Computed values

Task: estimate the GGA-PBEsol result for B_C in rhombohedral CdFeC2O6 (R-3, #148) (1 out of 8).
Answer: theoretical energy gap between occupied and unoccupied states 0.000 eV

Q: What does HSE give for La_i^0 in monoclinic LaY2Lu3O9 (Cm, #8) (30-atom supercell, referenced to the pure elements) (remark: doubtful: it includes the strain energy of another functional's geometry)?
A: The defect formation energy is 7.29 eV.

Task: estimate the HSE06+D3(BJ) result for Mg_Sb (next to 6 Se) in triclinic ScSbSe2Te (P1, #1) (1 out of 6).
Answer: substitution energy -1.92 eV

Q: What does HSE give for a two-dimensional (2D) nanosheet of trigonal SnB2O3F2 (P31m, #157) (2-layer stack) (remark: doubtful)?
A: The valence band maximum below the vacuum level is 11.47 eV.

Task: estimate the HSE result for the (010) surface of monoclinic Ba6PtS5 (C2/m, #12) (slab thickness = 13.4 Å).
Answer: electron affinity χ 1.76 eV

Q: What does HSE give for B_Al in orthorhombic Sc3InAl2N6 (Pmmm, #47) (1 out of 8)?
A: The theoretical largest spacing between adjacent energy levels near the Fermi level is 1.960 eV and the theoretical energy gap between occupied and unoccupied states is 1.960 eV.

Q: What does r²SCAN give for Vac_Pd^0 in cubic V2Pd (Fd-3m, #227) (24-atom host supercell)?
A: The D(E) averaged from about 0.4 eV below to about 0.4 eV above EF is 0.930 states/eV per atom.

Q: What does r²SCAN give for Co_Pt in tetragonal Ti2Pt (I4/mmm, #139) (1 out of 9)?
A: The lattice constant a is 3.126 Å, the length of lattice vector c is 9.630 Å, the average distance from the dopant site to its 8 nearest neighbors is 2.678 Å and the relative change in mean atomic volume is -1.116 %.

Task: estimate the GGA-PBEsol result for Nb_Zr in tetragonal Ba2ZrTiO6 (P4mm, #99) (1 out of 4) (remark: doubtful).
Answer: net spin magnetic moment per cell 0.259 Bohr magnetons and maximum site-projected spin moment 0.030 Bohr magnetons

Q: What does GGA-PBEsol give for a (010)-cut slab of CaZr5N6 (slab thickness ca. 15 Å, Miller indices {110} referred to the underlying cubic lattice)?
A: The electron work function is 2.89 eV.

Q: What does r²SCAN give for the (100) surface of tetragonal ZrCd (P4/nmm, #129) (slab thickness = 9.2 Å)?
A: The E_surf is 1.49 J m⁻².

Task: estimate the GGA-PBEsol result for a neutral Nb-on-Sn antisite (site 3 of 3) in SrNb6Sn6 (P6/mmm) (26-atom cell).
Answer: D(E) averaged from about 0.4 eV below to about 0.4 eV above EF 0.618 states/eV per atom

Q: What does optB88-vdW give for the (11-20) surface of trigonal HgAs2 (P-3m1, #164) (slab thickness = 5.5 Å) (remark: doubtful: it includes the strain energy of another functional's geometry)?
A: The E_surf is 0.59 J m⁻².

Q: What does r2SCAN+SOC give for rhombohedral Sr2Ir3Rh (R-3m, #166)?
A: The D(E) averaged from about 0.4 eV below to about 0.4 eV above EF is 0.899 states/eV per atom.

Q: What does GGA-PBEsol give for tetragonal Sr5Mg4Zn (P4/mmm, #123)?
A: The lattice constant a is 4.061 Å, the length of lattice vector c is 20.48 Å, the crystallographic density Dx is 2.955 g/cm³, the mean distance to the closest neighbouring atom is 3.508 Å and the minimum nearest-neighbour distance is 3.398 Å.

Task: estimate the PET-OMat-S+D3(BJ) (machine-learned potential) result for tetragonal MgMnTe2 (P-4m2, #115) (remark: not the ground state).
Answer: volume 31.7 A^3/atom